Calculated properties

According to PBE, pyrochlore Sb2Pb2O7 (+2% uniaxial strain along [110], other dimensions held) has a strain-induced change in total energy of 1.026 meV per atom and a uniaxial normal stress (compression negative) of 4.190 GPa.